First-principles data

ωB97M-V//r2SCAN+rVV10 run on clean anatase TiO2(101) with adsorbed HI, coverage 0.86 per nm², reacted: split into I (on Ti) and H (on O), 1 I-H bond opened (remark: not checked against measurements; other products may be lower) finished: adsorption energy of the reacted state relative to the gas-phase molecule (negative if exothermic) = -1.01 eV
PBEsol ΔSCF on r2SCAN+rVV10 geometries run on clean Mo(110) surface, Cl atom (bonded to Mo, and to 3 Mo of the surface) of intact adsorbed MoO2Cl2, adsorbed at an areal density of 0.89/nm² (remark: its lab check passed, but had no case like this; partly dissociated, with a bond stretched by over 18%; at best metastable, as a reacted form is lower) finished: Cl 2p3/2 core-level binding energy relative to EF (calibrated against one experimental peak) = 199.56 eV
DFT (PBEsol) run on hydroxylated MgO(111), with 13.1 bridging OH per nm², band of the antisymmetric Si-C stretch of CH3 bonded to Si (mixed with the rock of CH3 bonded to Si; one mode per cell) at the reacting site after the step O-H* + SiMe3(NMe2) → O-SiMe3* + HNMe2, cell area 0.9 nm² (remark: such values missed their lab check in r2SCAN+rVV10; the product may have lower forms) finished: harmonic vibrational frequency = 632 1/cm
HSE06 on r2SCAN geometries run on non-crystalline In-Zn oxide of metal composition In:Zn = 1:1, O atom (bonded to 3 In and 1 Zn; 3.76 Å from the defect) at interstitial H (charge -1; as H on metal; nearest metals In at 1.8 Å, Zn at 2.3 Å, Zn at 2.6 Å, Zn at 2.7 Å and In at 3.2 Å) (remark: such values missed their lab check; a learned potential made the glass; usually not the lowest form at this charge) finished: ¹⁷O C_Q = 4.18 MHz
DD-r2SCAN run on beta-Si3N4 [P63/m], Ta on Si's site, in its lowest form at each charge (remark: the spin is unsure; not checked against measurements) finished: (0/-) defect level above the top of the valence band = 5.02 eV, pressure dependence of the (0/-1) level above EV, d(ET − EV)/dP = 6 meV/GPa, pressure coefficient of the (0/-1) transition level relative to the conduction band, as depth below the CBM = 8 meV/GPa
LC-ωPBE-D3(BJ)/SMD//B3LYP-D4 with no outer waters run on aqueous conversion of [VOCl(OH)(H2O)2] (distorted trigonal bipyramidal, doublet) to [VOCl(OH)(H2O)3] (octahedral, doublet), equation balanced using liquid H2O (remark: not checked against measurements) finished: standard Gibbs energy change at 25 °C = 15.5 kJ/mol
harmonic transition-state theory on rev-vdW-DF2 run on breakdown of CH3NCH2 already adsorbed on Ni/Si-terminated NiSi(111) into CH3N* and CH2* (remark: this method missed its lab check on barriers) finished: lg(k_fwd/s⁻¹) at 200 °C = 2.1, lg(k_fwd/s⁻¹) at 300 °C = 4.2, lg(k_fwd/s⁻¹) at 400 °C = 5.7, log10 kb (s⁻¹ per site, unit coverages) at 300 °C = 1.0, common logarithm of the reaction probability per molecule striking the surface from the gas at 300 °C = 0.0
RPBE//r2SCAN+rVV10 run on LaF3(0001), reaction La* + 3 F* + HCOOH(g) → La vacancy + LaF2(HCOO)(g) + HF(g) at a top La atom (originally bonded to 9 F), 1.33 nm² cell (remark: r2SCAN+rVV10 missed its lab check on which materials etch) finished: overall reaction energy per atom removed = 3.02 eV
r2SCAN+rVV10 run on α-cristobalite SiO2(101) with a single-silanol density of 4.9 × 10^14 cm⁻², etch step (*CH2)2(*O)SiF + HF(g) + H2O(g) → (*CH2)(*O)SiF2 + *CH3 + H2O(g) (HF breaking the Si-C back bond, with H2O as the proton's relay; CH2 in place of two of the site's O neighbours), 1.63 nm² surface cell finished: q_Bader(Si, reacting atom) at the TS = 3.21 e, q_Bader(C, reacting atom) at the TS = -1.39 e, q_Bader(F, reacting atom) at the TS = -0.88 e, q_Bader(O, reacting atom) at the TS = -1.18 e
LAK on r2SCAN geometries run on amorphous Ga-Zn oxide (Ga:Zn = 1:2), Ga atom (neighbours O at 1.83, 1.83, 1.85 and 1.89 Å; nearest metal Zn at 2.84 Å; 3.99 Å from the defect) at an O vacancy (charge +1; the missing O was bonded to 4 Zn; nearest metals Zn at 1.8 Å, Zn at 2.4 Å, Zn at 2.5 Å, Zn at 2.5 Å and Ga at 3.2 Å) (remark: a learned potential made the glass; this form is never the stable one in HSE06) finished: integrated s spin density within the atom's PAW sphere = 0.002 electrons, np↑ − np↓ within the atomic PAW sphere = 0.001 electrons, on-site d spin population (PAW sphere) = 0.000 electrons
ωB97M-V//ωB97X-D3(BJ) run on gaseous Zn(SMe), name: (methanethiolato)zinc finished: Zn 4s character of the added electron's orbital in the geometry-optimised anion = 48 %, S 3p character of the added electron's orbital in the geometry-optimised anion = 40 %, proportion of the additional electron's orbital in the relaxed negative ion not described by the free atoms' occupied shells = 8 %, √⟨r²⟩ of the excess-electron orbital at the anion's equilibrium structure = 2.4 Å
HSE06 hybrid DFT run on Si dangling bond (backed by two Ge and one O) with added F near the interface of HfO2/SiO2 on Si0.75Ge0.25(001) strained to Si, 0.4 Å deep in Si0.75Ge0.25 from interface 4, the bottom (001) face of Si0.75Ge0.25 in contact with SiO2 (remark: one site in one model; the site was built around H, so may be tight; a lower structure may be missing; not checked against measurements) finished: binding energy (positive if bound) relative to interstitial F 6.5 Å into the Si0.75Ge0.25 (Fermi level at the VBM of Si0.75Ge0.25) = 3.18 eV, binding energy (positive if bound) relative to interstitial F 6.5 Å into the Si0.75Ge0.25 (Fermi level at mid-gap of Si0.75Ge0.25) = 3.64 eV, binding energy (positive if bound) relative to interstitial F 6.5 Å into the Si0.75Ge0.25 (Fermi level at the CBM of Si0.75Ge0.25) = 3.31 eV
rev-vdW-DF2 run on Ti(CH3CH(CH3)O)2 adsorbed on Si-terminated C54-TiSi2(111) (remark: this method missed its lab check) finished: ΔE_form (ref. Ti(s), CH4(g), H2O(g), H2(g)) = 0.75 eV
HSE06 hybrid DFT run on elemental silicon-I, single vacancy, net spin moment: 1 μB for charge -1, 0 μB for charge -2 (remark: the spin is unsure) finished: ΔQ (-1/-2) = 6.39 amu^½ Å, largest atom displacement on changing charge state, -1/-2 = 0.82 Å
PBE0-D3(BJ)//ωB97X-D3(BJ) run on gaseous TiH3Cl, name: chlorotrihydridotitanium (remark: not checked against measurements) finished: vertical ionization potential = 11.25 eV, AIE (cation rearranges) = 7.66 eV, vertical electron affinity = 1.58 eV, adiabatic electron affinity (EA_a) = 2.01 eV, anion vertical detachment energy = 2.27 eV
r2SCAN + Kubo-Greenwood on PBEsol geometries run on Co [P63/mmc], randomly placed interstitial N atoms, 3.1 per 100 lattice sites, begun with parallel moments, atoms at rest, averaged over directions (remark: not checked against measurements; this functional tends to overestimate metals' moments) finished: residual resistivity ρ_↑ of the spin channel parallel to the initial magnetic moments = 78 μΩ cm, spin-down residual resistivity (spin antiparallel to the initial moments) = 50 μΩ cm
r2SCAN meta-GGA run on indium gallium zinc oxide (InGaZnO4) [P2/m, No. 10], gallium vacancy defect, ordered-cation model, N↑ − N↓ equivalent to 1 μB at q = -2 and 0 μB at q = -3 (remark: one charge is never the lowest (negative U); the same atoms are lower as another defect; less sure for a partly filled level; from an extrapolated curve; such barriers missed their lab check, and real ones can be far lower) finished: ΔEb for hole capture, q = -3 (classical, from potential energy curves along the configuration coordinate) = 0.25 eV
r2SCAN+rVV10 on rescaled rev-vdW-DF2 geometries run on I in place of one Co atom 0.1 Å below the Co/Si-terminated CoSi(100) surface, I relaxes off the site (remark: the same calculation in rev-vdW-DF2 missed its lab check on pure metals; the slab may have a lower magnetic state; the clean slab may be magnetic; metastable, as the impurity lies lower away from the site) finished: formation energy of substitutional I on the Co site, with μ_I from gas-phase HI − ½ H2 and μ_Co from ferromagnetic bulk Co = -0.48 eV
optB88-vdW//rev-vdW-DF2 run on dissociation step Mo(NH3)Cl(ad) → MoCl(ad) + NH3(ad) on β-Mo2N(001) with mixed Mo/N termination (remark: the same calculation in rev-vdW-DF2 missed its lab check) finished: intrinsic activation energy of the surface step, from the adsorbed reactant = 0.85 eV
r2SCAN+rVV10 run on amorphous WO3 slab with a surface OH density of 4.1 per nm², modeling the native oxide on tungsten, reaction Ru(tmm)(CO)3 → Ru(tmm)(CO)2* + CO (Ru(tmm)(CO)3 = tricarbonyl(trimethylenemethane)ruthenium) at a full inhibitor layer of butylphosphonic acid (bound by BuPO3H2 + OH* → PC4H10O3* + H2O; 1.4 per nm²), 1.46 nm² supercell (remark: not checked against measurements; an unconfirmed saddle; one patch of a glass that a learned potential made) finished: transition-state level, with the zero of energy at the separated reactants = 0.99 eV, activation barrier relative to the adsorbed state = 1.73 eV, TS energy on the inhibited surface relative to that on the uninhibited surface, each at its best site = 0.05 eV
RPBE//r2SCAN+rVV10 run on In0.5Ga0.5As (110) surface, no adsorbates, etch step *AsH2 + *AsH → *As + AsH3(g) (AsH3 forming from AsH2 and a neighbouring AsH; once the site has reacted with 3 HF), 1.46 nm² surface cell (remark: not checked against measurements; a better way to the gas may need less; the alloy is an ordered stand-in) finished: product desorption energy = 0.23 eV
r2SCAN+rVV10 run on freestanding HfO2 thin film with (111) surfaces and 5 cation layers derived from the cubic P-43m structure, HF adsorbed on both faces, 1 per 44 Å² on each (remark: not checked against measurements; the film left that phase as it relaxed, and what it became depends on the search) finished: surface excess energy per unit area relative to the parent crystal and gaseous HF at 0 K, averaged over both sides = 0.557 J m⁻², energy above the monoclinic bulk (space group P21/c), with HF referenced to the free molecule at 0 K = 306.4 meV per cation
DFT (PBEsol) run on Si-doped polar orthorhombic (Pca2_1) HfO2 with Si on 6.25% of the cation sites and uncompensated vacancies on 3.12% of the O sites, unstressed, a single quasi-random Hf30Si2O62 supercell, uniform P reversal in which polar and spacer layers trade places (remark: the same calculation in r2SCAN+rVV10 missed its lab check; real films switch at far lower fields) finished: intrinsic coercive field from max. dE/dP along the path, forward switching = 18.9 MV/cm, intrinsic coercive field for backward switching, from the steepest slope of the energy path = 5.8 MV/cm
rev-vdW-DF2 run on decomposition of adsorbed Ir(cyclo[C(CHCH3)CHCHCHCH]) to an adsorbed iridium atom and adsorbed cyclo[C(CHCH3)CHCHCHCH] on the IrAl(110) surface terminated by both aluminum and iridium (remark: this method puts whole depositions too far uphill) finished: energy change of the surface reaction, each species adsorbed on its own = 0.77 eV